DFT results

cubic InNb4Te4Se4(001) (F-43m), film thickness 5.5 Å
functional: DFT-r2SCAN
surface energy: 0.31 J/m²